Calculations on the (100) surface of ZnInNO [Pca21] (14.7 Å film) with HSE06 yield an electron affinity of 4.56 eV. With mTASK, we obtain for a monoclinic MgSiPAs(010) slab [Cc, monoclinic] (4.1 Å film) an electron affinity of 3.67 eV. With HISS, we obtain for a freestanding sheet of monoclinic Sn3ZrS7Se [Pm, monoclinic] (1 layer) an electron affinity of 5.64 eV. Calculations on a tetragonal ordered CsCl0.75Br0.25(100) slab [I4/mmm, tetragonal] (3.5 Å film) with HLE17 yield an electron affinity of 1.40 eV. With r2SCAN+D3(BJ), we obtain for a tetragonal K2CsAsO4(100) slab [I-42m, tetragonal] (15.9 Å film) an electron affinity of 1.69 eV. With HISS, we obtain for a cubic V4MgS8(001) slab [F-43m, cubic] (4.9 Å film) (remark: doubtful: the cells may be in different spin or electronic states, so their differences needn't come from the stated change) an electron affinity of 5.24 eV. Calculations on a neutral Br-on-Y antisite in a sheet of YBr3 (32-atom cell) with r²SCAN yield an electron affinity of 6.84 eV. With r2SCAN+D3(BJ)-ATM, we obtain for an orthorhombic AgAuCa4N2(010) slab [Amm2, orthorhombic] (7.0 Å film) an electron affinity of 3.09 eV. With r2SCAN+D4, we obtain for a monoclinic Bi2AgO3F(010) slab [P21/m, monoclinic] (8.9 Å film) an electron affinity of 2.96 eV. Calculations on a monoclinic HgAg2SiSeTe3(010) slab [Cm, monoclinic] (8.8 Å film) with PBEsol yield an electron affinity of 4.22 eV. Calculations on an orthorhombic BaSrCdPBi(100) slab [Cmc21, orthorhombic] (6.9 Å film) with PBEsol yield an electron affinity of 3.31 eV. With PBEsol, we obtain for a slab model of the (11-20) surface of RaO (about 12 Å thick, with Sr for the outermost Ra) an electron affinity of 0.98 eV. With PBEsol, we obtain for a tetragonal Ba4SbTe2Cl(100) slab [I4/mmm, tetragonal] (13.7 Å film) an electron affinity of 2.70 eV. Calculations on a neutral tellurium vacancy defect (Vac_{Te}) (next to 3 Sn) in a sheet of ZnSnTe2 (36-atom cell) with HISS (remark: doubtful) yield an electron affinity of 5.22 eV. With PBEsol, we obtain for a (100) film of Zn2Ge3O8 (about 10 Å thick (on the ordered crystal's own axes)) an electron affinity of 4.00 eV. With PBEsol+D3(BJ), we obtain for a freestanding sheet of monoclinic ordered In0.25Ga0.75Se [P2/m, monoclinic] (1 layer) (remark: doubtful) an electron affinity of 3.96 eV.